1. Ni5SiS2 (No. 139), neutral vacancy on the S sublattice, under sulfur-rich conditions: r2SCAN formation energy E_f 2.32 eV
2. Ca2Ni12Si7 (calcium nickel silicide) (No. 174), (10-10) facet: RPBE RPBE molecular adsorption energy of N2 -0.17 eV
3. PtSbTe (Pbca): r²SCAN+rVV10 formation energy per atom -0.40 eV/atom
4. MgZnSn2As4 (magnesium zinc tin arsenide) (No. 82): HSE06 computed minimum direct band gap 0.98 eV, computed E_gap with SO coupling 0.87 eV